First-principles data

Q: What does PBEsol ΔSCF on r2SCAN geometries give for Se on Si's site next to interstitial Cl in diamond cubic Si [Fd-3m] (charge +1, atom: Cl with 1 Si at 2.06 Å, part of the defect) (remark: such values missed their lab check, which had only other elements; one k-point can split like atoms by about 0.3 eV)?
A: The core-level Cl 2p binding-energy shift (relative to interstitial Cl at charge +1) is -1.17 eV.

Task: estimate the PBEsol ΔSCF on r2SCAN geometries result for a chlorine-on-sulfur substitution paired with an interstitial hydrogen atom in 2H-tungsten disulphide [P6₃/mmc, no. 194] (2H polytype, at the measured lattice, charge 0, atom: Cl with 2 W at 2.54 Å and 6 S at 2.81 to 3.24 Å, part of the defect) (remark: such values missed their lab check, which had only other elements).
Answer: core-level Cl 2p binding-energy shift (relative to Cl on S's site at charge +1) -2.06 eV

Q: What does HSE06 ΔSCF on r2SCAN geometries give for a chlorine-on-oxygen substitution paired with an oxygen monovacancy in cuprite (dicopper oxide) (charge -1, atom: Cl with 5 Cu at 2.15 to 2.72 Å, part of the defect) (remark: such values missed their lab check, which had only other elements)?
A: The core-level Cl 2p binding-energy shift (relative to Cl on O's site at charge +1) is -4.24 eV.

Task: estimate the r2SCAN ΔSCF result for a carbon-on-oxygen substitution paired with a chlorine-on-oxygen substitution in monoclinic gallia (charge +1, on the O site with 3 Ga at 1.84 to 1.94 Å, atom: Cl with 3 Ga at 2.27 to 2.42 Å and 5 O at 2.84 to 2.92 Å, part of the defect) (remark: such values missed their lab check, which had only other elements).
Answer: core-level Cl 2p binding-energy shift (relative to Cl on O's site at charge +1) -0.11 eV, initial-state part of the Cl 2p shift (relative to Cl on O's site at charge +1) -0.08 eV and final-state (screening) part of the Cl 2p shift (relative to Cl on O's site at charge +1) -0.03 eV

Task: estimate the HSE06 ΔSCF on r2SCAN geometries result for a chlorine-on-oxygen substitution paired with an oxygen self-interstitial in α-aluminium oxide (charge +1, atom: Cl with 4 Al at 2.17 to 2.30 Å and 8 O at 2.65 to 2.80 Å, part of the defect) (remark: such values missed their lab check, which had only other elements).
Answer: core-level Cl 2p binding-energy shift (relative to Cl on O's site at charge +1) 0.03 eV

Task: estimate the PBEsol ΔSCF on r2SCAN geometries result for a chlorine-on-oxygen substitution paired with an interstitial fluorine atom in m-zirconium oxide (charge 0, on the O site with 3 Zr at 2.05 to 2.16 Å, atom: Cl with 4 Zr at 2.48 to 2.90 Å, 1 F at 2.54 Å and 9 O at 2.55 to 3.02 Å, part of the defect) (remark: such values missed their lab check, which had only other elements).
Answer: core-level Cl 2p binding-energy shift (relative to Cl on O's site at charge +1) -0.48 eV

Task: estimate the r2SCAN ΔSCF result for a chlorine-on-selenium substitution paired with a chlorine-on-selenium substitution in 2H-tungsten(IV) selenide [P6₃/mmc, no. 194] (2H polytype, at the measured lattice, charge 0, atom: Cl with 3 W at 2.52 to 2.53 Å and 6 Se at 3.24 to 3.25 Å, part of the defect) (remark: such values missed their lab check, which had only other elements).
Answer: core-level Cl 2p binding-energy shift (relative to Cl on Se's site at charge +1) -1.27 eV, initial-state part of the Cl 2p shift (relative to Cl on Se's site at charge +1) -1.05 eV and final-state (screening) part of the Cl 2p shift (relative to Cl on Se's site at charge +1) -0.22 eV

Task: estimate the PBEsol ΔSCF on r2SCAN geometries result for a chlorine-on-carbon substitution paired with a nitrogen-on-carbon substitution in 4H-carborundum (4H polytype, charge 0, on the C site with 4 Si at 1.88 to 1.90 Å, atom: Cl with 4 Si at 2.18 to 2.69 Å and 1 N at 2.80 Å, part of the defect) (remark: such values missed their lab check, which had only other elements).
Answer: core-level Cl 2p binding-energy shift (relative to Cl on C's site at charge +3) -2.05 eV